## (2×1)-reconstructed Si(100) surface with each dimer atom capped by one Cl, Br atom (bonded to Si of the surface) of reacted HfBr4 (split into Br3ClHf (with Cl from the slab, with no bond to the surface) and Br (on Si)), at a coverage of 0.85/nm²
HSE06 ΔSCF on r2SCAN+rVV10 geometries results
remark: its lab check passed, but had no case like this; other products may be lower
Br 3d5/2 XPS peak position on a binding-energy scale zeroed at the adsorbate-free surface's vacuum level and calibrated with one measured line: 74.68 eV

## YNi2Al3 (P6/mmm), r2SCAN structure
hybrid DFT (HSE06) results
average carrier speed at the Fermi level: 6.86 ×10⁵ m/s

## monoclinic HfO2(001) after amination, with bridge-bonded NH2 at 3.8 nm⁻² and bridge-bonded OH at 3.8 nm⁻², surface N atom (bonded to H and 2 Hf, and to Hf of the adsorbate; 0.1 Å below the adsorbate-free surface's top heavy atom) beside the adsorbed product of the step N-H* + Hf(NMe2)4 → N-Hf(NMe2)3* + HNMe2, at a coverage of 0.95/nm²
HSE06 ΔSCF on r2SCAN+rVV10 geometries results
remark: its lab check passed, but had no case like this; the surface is metastable, as it has a lower form; the product may have lower forms
N 1s XPS peak position on a binding-energy scale zeroed at the adsorbate-free surface's vacuum level and calibrated with one measured line: 400.78 eV

## a single Mn adatom on bare AlN(10-10)
DFT (PBEsol) results
remark: the same calculation in r2SCAN+rVV10 missed its lab check on barriers
lowest-barrier direction's hop activation energy: 0.324 eV
surface migration energy by the hopping mechanism, second easiest direction: 1.424 eV

## amorphous Al2O3 with 7.2×10¹⁴ OH/cm², reaction O-H* + Ru(EtCp)(dmpd) → O-Ru(EtCp)* + Hdmpd (Ru(EtCp)(dmpd) = (2,4-dimethylpentadienyl)(ethylcyclopentadienyl)ruthenium), cell footprint 1.11 nm²
r2SCAN+rVV10 results
remark: not checked against measurements; one patch of a glass that a learned potential made; the slab has a lower form
reaction energy before product desorption, relative to the separated reactants: -0.35 eV
ΔE, separated reactants → separated products: 0.73 eV
desorption energy of the gaseous by-product: 1.08 eV

## Pd2B (Pnnm)
rev-vdW-DF2 results
remark: not checked against measurements; counts from a falsely ferromagnetic state of an element
G_f at 200 °C (harmonic phonon calculation): -0.282 eV atom⁻¹
G_f at 300 °C (harmonic phonon calculation): -0.286 eV atom⁻¹
G_f at 400 °C (harmonic phonon calculation): -0.290 eV atom⁻¹

## polar Pca2₁ HfO2 with cation-site fractions of 12.5% La and 6.25% Mo, fully relaxed, single Hf26La4Mo2O64 SQS
r2SCAN+rVV10 results
remark: not checked against measurements
unit-cell edge length a: 5.326 Å
b lattice parameter: 5.106 Å
unit-cell edge c: 5.123 Å

## the gas-phase dissociative electron attachment e⁻ + Hguan → CH3CHNHC(N(CH3)2)NCH(CH3)2 + CH3⁻, parent molecule: N,N'-diisopropyl-N'',N''-dimethylguanidine
B2GP-PLYP-D3(BJ)//ωB97X-D3(BJ) results
remark: not checked against measurements
minimum energy thermochemically required for the reaction at 0 K: 3.45 eV

## OH/NH-covered β-Si3N4(0001), with 6.0 OH nm⁻² and 6.0 NH nm⁻², reaction N-H* + Hf(OiPr)4 → N-Hf(OiPr)3* + iPrOH (Hf(OiPr)4 = tetraisopropoxohafnium), cell footprint 1.50 nm²
r2SCAN+rVV10 results
remark: the slab has a lower form
Bader charge on the reacting H atom in the transition state: 0.63 e
Bader charge on the reacting Hf atom in the transition state: 2.71 e
Bader charge on the reacting O atom in the transition state: -1.25 e

## gas-phase reaction YCp2(NHMe) → YCp2 + NHMe
a collision-limit estimate on CCSD(T)//PBE0-D3(BJ) results
remark: not checked against measurements; the program warned about an electronic state
common logarithm of an upper bound on the high-pressure-limit rate constant in s⁻¹ at 200 °C: -23.7
common logarithm of an upper bound on the high-pressure-limit rate constant in s⁻¹ at 300 °C: -16.1
common logarithm of an upper bound on the high-pressure-limit rate constant in s⁻¹ at 400 °C: -10.8

## Ge_Cu in Cu(100) (site depth 3.6 Å)
RPBE on rescaled rev-vdW-DF2 geometries results
remark: the same calculation in rev-vdW-DF2 missed its lab check on pure metals
substitution energy E_sub (Ge on the Cu site, elemental solid reference states): 0.01 eV
E_segr from a like site at 5.4 Å depth to this site (negative if exothermic): 0.01 eV

## bare Mo(110), surface Mo atom (bonded to 10 Mo, and to O and N of the adsorbate; 0.1 Å above the adsorbate-free surface's top heavy atom) beside reacted N2O (split into N2 (on Mo) and O (on Mo)), coverage 0.89 per nm²
RPBE ΔSCF on r2SCAN+rVV10 geometries results
remark: other products may be lower
Fermi-referenced Mo 3d5/2 XPS binding energy calibrated to a single measured peak: 228.24 eV
Mo 3d5/2 BE shift from the substrate signal: 0.35 eV

## elementary step CH2CH2CH2C* + * → CHCH2CH2C* + H* on Ru(0001)
RPBE//rev-vdW-DF2 results
barrier height from the adsorbed reactant to the transition state: 0.44 eV

## the gas-phase dissociative electron attachment e⁻ + Ga(NMe3) → Ga⁻ + NMe3
B2GP-PLYP-D3(BJ)//ωB97X-D3(BJ) results
remark: not checked against measurements; an atom's spin-orbit lowering may be too small
minimum energy thermochemically required for the reaction at 0 K: 0.39 eV

## RuO2 on the Al-terminated (100) surface of RuAl precovered with 20.5 O/nm², 1.07 nm² of surface per periodic cell
RPBE//rev-vdW-DF2 results
remark: the same calculation in rev-vdW-DF2 missed its lab check on clean surfaces; the surface itself rearranges; the layer rearranges into a higher form than its reference, and a lower one may exist; an adsorbed state may be short-lived; the layer has a lower arrangement that the search missed; may include a further rebuilding of the surface
adsorbate binding energy (negative = attractive): -0.36 eV
adsorption energy difference from the bare surface (positive if weaker): 5.04 eV

## gaseous SnMe(NMe2)2, name: bis(dimethylamido)(methyl)tin
ωB97M-V//ωB97X-D3(BJ) results
remark: not checked against measurements; spin-contaminated
vertical ionisation energy (VIE): 6.77 eV